With LAK on r2SCAN geometries, we obtain for an In atom (bonded to 5 O; to 6 O without the defect; 2.44 Å from the defect) at an O vacancy (charge +2; the missing O was bonded to 3 In; nearest metals In at 1.9 Å, In at 2.3 Å, In at 2.4 Å, In at 3.1 Å and Ga at 3.2 Å) in a-InGaO (In:Ga = 1:1) (remark: such values missed their lab check, which had only other elements; a learned potential made the glass) a quadrupole coupling C_Q of ¹¹⁵In of -180 MHz. With transition-state theory on optB88-vdW//r2SCAN+rVV10, we obtain for the reaction HfCp(OMe)3 → Hf(C5H5)(OMe)2* + OMe* (HfCp(OMe)3 = (cyclopentadienyl)trimethoxohafnium) at a full inhibitor layer of bis(dimethylamino)dimethylsilane (bound by SiMe2(NMe2)2 → SiC6H17N2* + ½ H2; 1.9 per nm²) on bare Ru(0001) surface (1.57 nm² surface unit cell, gas-phase pressure of 10 Pa) (remark: not checked against measurements; the inhibitors move aside, over an unknown barrier; the product can fall back, so it assumes a further step that takes 1 s; with estimated vibrations) a log10 of the net rate per site in s⁻¹, ignoring competing reactions (150 °C) of -29.0, a log10 of the net rate per site in s⁻¹, ignoring competing reactions (250 °C) of -27.2 and a log10 of the net rate per site in s⁻¹, ignoring competing reactions (350 °C) of -26.0. With rev-vdW-DF2 with spin-orbit coupling, we obtain for 3R-stacked bilayer MoSe$_{2}$ (AbA BcB) (bottom-up stacking notation, uppercase anions, clamped-ion calculation with symmetric dual-gate doping and 300 K carriers, vacuum potentials extrapolated to the plane halfway between the outermost atoms and taken as top minus bottom) (remark: the same calculation in r2SCAN+rVV10 missed its lab check) an electrostatic potential step with 3×10¹³ electrons per cm² of -26.5 mV. Calculations on wurtzite AlN with 25% In on the cation sublattice, the In atoms occupying only every other basal plane (no external stress, supercell composition Al$_{36}$In$_{12}$N$_{48}$, one polar domain) with GGA-PBEsol (remark: not checked against measurements) yield a piezoelectric constant e33 of 1.21 C/m², a piezoelectric constant e31 of -0.57 C/m², a piezoelectric constant e15 of -0.40 C/m² and a piezoelectric constant e31,f of a clamped film of -0.93 C/m². Calculations on zinc-blende SiC (3C, F-43m) with 3.7% In substitution on the Si sublattice (1.8×10²¹ dopants/cm³) (neutral dopants in a periodic supercell, undoped r2SCAN lattice parameters, without SOC) with TASK on r2SCAN geometries (remark: not checked against measurements; its carriers are neither clearly free nor bound; the valence band edge is ill-defined) yield a calculated mean energy of the majority-spin impurity band in the gap (above the valence band edge) of 0.08 eV, a calculated bottom of the majority-spin impurity band in the gap (above the valence band edge) of -0.11 eV, a calculated top of the majority-spin impurity band in the gap (above the valence band edge) of 0.26 eV, a filling of the majority-spin impurity band in the gap of 96 %, a share on In of the majority-spin impurity band in the gap of 12 % and a share on In's neighbors of the majority-spin impurity band in the gap of 32 %. With CCSD(T)//ωB97X-D3(BJ), we obtain for gaseous Ni(CNMe) (name: (methyl isocyanide)nickel) (remark: not checked against measurements) an adiabatic electron affinity of -0.07 eV and an anion vertical detachment energy of 0.18 eV. Calculations on a 6-atom tungsten cluster supported on clean CoSi$_{2}$(111) with Si-Co-Si trilayer termination (minimum-energy surface-parallel geometry) with r2SCAN+rVV10 (remark: the flat form isn't level) yield a shortest W-W distance within the cluster of 2.52 Å, a shortest distance to a surface Si atom of 2.42 Å, a net Bader charge on the cluster of 0.97 e, a net Hirshfeld spin moment on the cluster of 0.0 μB and an adhesion energy against the free cluster frozen in this shape (positive if bound) of 27.91 eV. With LDA, we obtain for perovskite (SrTiO$_{3}$)_8 containing 4 substitutional Hf at Ti positions (single SQS, relaxed to zero stress) (remark: not checked against measurements) an energy relative to 0.5 perovskite SrTiO3 + 0.5 perovskite SrHfO3 of 89.2 meV per formula unit. Calculations on an O atom (bonded to 3 Hf at 2.02 to 2.16 Å; 2.7 Å from the defect's centre; 4.4 Å into the monoclinic HfO2(010) from the electrode's outer plane) at C on O's site (2.2 Å into the monoclinic HfO2(010) from the electrode's outer plane) in a stack of metal-insulator-metal stack of monoclinic (010) HfO$_{2}$ with (001) TiN electrodes and an additional oxygen dose of 3.7 × 10¹⁴ atoms/cm² with PBEsol ΔSCF on r2SCAN geometries (remark: atoms' shifts narrowly missed their lab check; one small model of the interface) yield a core-level O 1s binding-energy shift (relative to the same atom without the defect) of -0.33 eV, an initial-state part of the O 1s shift (relative to the same atom without the defect) of -0.17 eV and a final-state (screening) part of the O 1s shift (relative to the same atom without the defect) of -0.16 eV. With r2SCAN+rVV10, we obtain for the band of the bend of CH bonded to two C and Hf (the 4th highest in wavenumber of 5 such; 6 modes per cell) at the reacting site after the step O-H* + Hf(MeCp)2Me(OMe) → O-Hf(MeCp)2(OMe)* + CH4 on OH-terminated α-cristobalite SiO$_{2}$(101) with 4.9 single Si-OH groups per nm² (A$_{cell}$ = 1.6 nm²) (remark: not checked against measurements; the product may have lower forms) an infrared intensity (per cell, field normal to the surface) of 35 km/mol. Calculations on the Σ21 (111) twist grain boundary in rock-salt MgO with HSE (remark: from thin grains and few k-points, so it can be tenths of an eV off; the two grains' band edges are offset, which narrows the gap) yield a calculated band gap of 5.58 eV, a highest occupied level relative to the bulk valence band maximum of 0.02 eV and a lowest empty level relative to the bulk conduction band minimum of -0.07 eV. With RPBE//rev-vdW-DF2, we obtain for bond cleavage in adsorbed SiHOH yielding SiOH* + H* on the Mo/Si termination of tetragonal MoSi$_{2}$(110) an activation barrier from the adsorbed reactant of 0.64 eV.